compound, space group, case, theory, remark, result
β-Si3N4, P63/m, "interstitial Ir, net spin 1 μB at charge 0 and 0 μB at charge -1", hybrid DFT (HSE06), -, acceptor ionization energy (0/-) 3.29 eV; acceptor level (0/-) below E_c 2.48 eV
a 6-atom Al cluster on α-cristobalite SiO2(101) with 4.9 F per nm², -, unreacted with the surface, r2SCAN+rVV10, this method missed its lab check; rests on an intact structure that is metastable against reacting with the surface; the flat form isn't level, energy of the heaped or upright form less the flat-lying form -0.97 eV
gaseous Sn(NH2)2(NMe2)2, -, -, PBE0-D3(BJ), -, permanent dipole moment 0.17 D; energy of the highest-lying occupied molecular orbital -5.91 eV; calculated ΔE_HOMO-LUMO 5.27 eV; ZPE correction to the electronic energy 562.2 kJ mol⁻¹; standard entropy S° at 298 K 507 J/(mol K); harmonic frequency of the mode with the highest IR intensity 2952 cm^-1
4H-silicon carbide, -, "La atom occupying a C lattice site, 4H polytype, hexagonal (h) C site, charge -1, La relaxed off the site", DFT (PBEsol), "from a small supercell, whose images affect the defect strongly", distance r(La–C) to the 3rd–4th nearest C (counting atoms neighbouring La or its initial position) 2.73 Å; radial force constant for the 3rd to 4th shortest La–C contacts (counting C atoms neighbouring La or its unrelaxed site) 1.1 eV/Å²; distance r(La–Si) to the 4th nearest Si (counting atoms neighbouring La or its site before relaxation) 2.74 Å; La–Si stretching force constant for the 4th nearest Si among the neighbors of La and of its initial site 9.2 eV/Å²
hafnium oxide, Pca21, "interstitial Si atom, in the lowest form on its migration path", DFT (r2SCAN), a rival form or path lies close; not checked against measurements, "lowest principal elastic dipole moment at charge 0 (positive sign: defect expands the lattice) 5.5 eV; intermediate principal elastic dipole component, charge 0 (sign convention: positive = expansive) 20.3 eV; largest eigenvalue of the defect force-dipole tensor at charge 0 (positive when the defect expands the lattice) 28.5 eV"
third intermediate in the aqueous cleavage of the Ge-O bond of GeCl3-OGeH3 (a cluster model of GeO2) by HF2⁻, -, "3 further explicit waters, etchant at 1 mol/L, associative path; at this point: adduct", ωB97M-V/SMD//B3LYP-D4, -, Ge(central)–O(leaving) Wiberg index 0.43; q_IAO(central Ge) 1.33 e; IAO charge on the leaving O -0.77 e; Wiberg bond order (WBO) of the new germanium–fluorine bond 0.48
"fluorinated α-Al2O3(0001), with 15.3 F per nm²", -, "ligand transfer F* + NbCl5 → Cl* + NbFCl4, which hands Cl to a top Al atom (originally bonded to 3 O and 3 F), 1.37 nm² cell", rev-vdW-DF2//r2SCAN+rVV10, not checked against measurements; a surface atom is also pulled from its site; the product has a lower form, reaction energy ΔE = E(separated products) − E(separated reactants) 2.28 eV
Ce-substituted polar orthorhombic HfO2 (12.5% of cation sites) with plane-by-plane dopant filling of adjacent cation planes normal to the Pca2_1 c axis, -, "stress-free, Hf28Ce4O64 cell, single domain, axis 1 the long one and 3 along the polarization as counted from fluorite", DFT (PBEsol), not checked against measurements, 33 component of the piezoelectric stress tensor e -1.44 C/m2; 31 component of the piezoelectric stress tensor e -1.37 C/m2; 32 component of the piezoelectric stress tensor e -1.49 C/m2; 15 component of the piezoelectric stress tensor e -0.12 C/m2; 24 component of the piezoelectric stress tensor e 0.64 C/m2
fcc Rh(001)/O (3.5 atoms/nm²)/fcc Rh(001) interface, -, "listed from the bottom up, close-packed rows parallel", DFT (r2SCAN), an idealized interface, oxygen net Bader charge per unit area -2.7 e/nm²
low-density amorphous InGaZnO4 (5.24 g/cm³), -, hydroxyl's O at interstitial H (charge +1), DFT (r2SCAN), such values missed their lab check; a learned potential made the glass; some sites aren't minima in HSE06; some sites include a lasting rearrangement of the glass, "site-averaged magnitude of C_Q for ¹⁷O coordinated to 2 In and 1 Zn (6 sites) 5.71 MHz; site-averaged magnitude of C_Q for ¹⁷O coordinated to 1 In and 1 Ga (3 sites) 6.52 MHz; size of the quadrupole coupling C_Q of ¹⁷O (mean over the 3 sites where it's bonded to 1 In, 1 Ga and 1 Zn) 5.82 MHz; site-averaged magnitude of C_Q for ¹⁷O coordinated to 1 In and 2 Zn (3 sites) 6.24 MHz"
nickel monosilicide, Pnma, "interstitial S atom, most stable site, S takes a site of Ni and pushes that atom out, S next to 2 Ni and 4 Si, host Ni displaced off the lattice sites", DFT (r2SCAN), -, partial charge on sulfur from Bader analysis -1.33 e; Bader atomic volume of sulfur 16.7 Å³
MgO in the rock-salt structure with Be occupying 4 of the 16 Mg sites in the cell, -, "one quasi-random cell, (111) film at +1% biaxial strain, space group P1, pseudocubic axes a ≤ b ≤ c", DFT (LDA), not checked against measurements; for one orientation of the dopants; includes local shifts around the defects, average polar displacement of Mg along a 0.045 Å; site-averaged Mg polar displacement δ_b 0.051 Å; average Mg polar off-centering along c 0.070 Å; ionic dipole moment per unit volume from formal charges 51.3 μC/cm²
"EtNH2 adsorbed on bare Si(100), with buckled dimers (p(2×2))", -, "coverage 0.85 per nm², intact", rev-vdW-DF2//r2SCAN+rVV10, the same calculation in r2SCAN+rVV10 missed its lab check, adsorption energy (negative if bound) -1.81 eV
amorphous In-Ga-Zn-O (In:Ga:Zn = 5:1:6), -, "Zn atom (neighbours O at 1.90, 1.98 and 2.00 Å; nearest metal Zn at 2.80 Å; 1.89 Å from the defect) with the most spin in its sphere at an O vacancy holding one H (charge 0; as H on metal; the missing O was bonded to 1 In and 3 Zn; nearest metals Zn at 1.9 Å, Zn at 2.0 Å, In at 2.2 Å, Zn at 2.2 Å and Zn at 3.1 Å)", HSE06 on r2SCAN geometries, a learned potential made the glass; it may ionize in a larger cell; this form is never the stable one in HSE06, spin-up minus spin-down s-electron count in the atomic PAW sphere 0.062 electrons; p-electron spin moment of the atom within its PAW sphere 0.046 electrons; l = 2 spin population in the atom's PAW augmentation sphere 0.007 electrons
amorphous InZnO_x (In/Zn = 1/3), -, metal atom (of those within 4 Å) whose 1s level changes most at interstitial H (charge +1), r2SCAN ΔSCF, not checked against measurements; a learned potential made the glass; some sites include a lasting rearrangement of the glass, 1-standard-deviation spread of the Zn 2p XPS chemical shift over the 15 sites at which that atom is zinc 0.32 eV
"reaction Si3H8(a) → SiH3SiH2SiH2(a) + H(a) on PtSi(011), Si termination, b < a < c axis convention", -, -, optB88-vdW//rev-vdW-DF2, not checked against measurements, reaction energy for separately adsorbed reactants and products -1.32 eV
diamond-cubic germanium, Fd-3m, "substitutional Sb, charge +1, no free-carrier scattering", r2SCAN + T-matrix and Boltzmann transport, this method missed its lab check on dopants that give free carriers, "k_L (300 K, defect conc. 1e17 cm⁻³) 60.4 W/m-K; κ_lat(300 K) at a defect concentration of 1×10¹⁸ cm⁻³ 60.2 W/m-K; phononic thermal conductivity at 300 K with 1 × 10¹⁹ defects per cubic centimetre 58.7 W/m-K; lattice thermal conductivity κ_L (300 K, 1e20 defects/cm³) 49.5 W/m-K; κ_L at 300 K with 1 × 10²¹ defects/cm³ 29.3 W/m-K"
HfF4(100), -, "top Hf atom (originally bonded to 6 F) carrying 3 NMe2 (the surface has 3 F fewer), 1.52 nm² cell", r2SCAN+rVV10, a state may be metastable, atoms-in-molecules (AIM) Bader charge of Hf 2.61 e; combined Bader charge of the ligands -1.53 e; outward displacement of the Hf atom 0.41 Å; shortest surface bond of the Hf atom 2.28 Å; number of remaining Hf–surface bonds 4
cyclo[C(CH2CH2)CH(O)CHCHCHCH]* + * → cyclo[C(CH2CH)CH(O)CHCHCHCH]* + H* over Ru(10-11), -, -, rev-vdW-DF2, this method missed its lab check, transition-state energy relative to the adsorbed reactant 0.29 eV
"HfO2 (polar orthorhombic, Pca2_1) co-doped with La on 3.12% and Al on 3.12% of cation sites, with charge-compensating vacancies on 1.56% of the O sublattice", -, "stress-free, one quasi-random Hf30LaAlO63 cell", hybrid DFT (HSE06), -, "average low-frequency dielectric constant at constant strain 21.3; ε_a at fixed strain (static, long axis) 19.4; static relative permittivity ε_r along the b axis at constant strain 21.9; κ along the polar axis c (static, fixed strain) 22.6"
bare AlN(10-10), -, "band of the rock of CH3 bonded to Si (the 3rd highest in wavenumber of 3 such; one mode per cell) at the reacting site after the step SiMe3(NMe2) → SiMe3* + NMe2*, 0.9 nm² cell", rev-vdW-DF2, the product may have lower forms, harmonic vibrational frequency 767 cm^-1
"TiF4 adsorbed on TiN(111), with a full layer of NH in the places of the next N", -, "coverage 1.08 per nm², intact", r2SCAN+rVV10, an idealized termination, shortest bond from adsorbate Ti to surface H 2.15 Å; shortest bond from adsorbate Ti to surface N 1.97 Å; d_min(H···F) for N-H···F hydrogen bonds donated by the surface 1.99 Å; largest change in Ti-F bond length on adsorption 0.100 Å
gaseous Ni(acac)2, -, name: bis(acetylacetonato)nickel, binary-encounter-Bethe (BEB) theory on Hartree-Fock orbitals with an ωB97M-V threshold, not checked against measurements; its ionization threshold is unsure; Hartree-Fock's electronic state may differ from DFT's; a ground state's spin is unsure; spin-contaminated, total electron impact ionisation cross-section at 70 eV 28.5 Å²; total electron impact ionisation cross-section at 100 eV 29.0 Å²; total electron impact ionisation cross-section at 200 eV 24.6 Å²; total electron impact ionisation cross-section at 500 eV 15.3 Å²; total electron impact ionisation cross-section at 1000 eV 9.55 Å²
LiF(100), -, "reaction Li(acac)* → Li vacancy + Li(acac)(g) at a top Li atom (originally bonded to 5 F), 1.18 nm² cell", r2SCAN+rVV10, not checked against measurements, etch product desorption energy 2.43 eV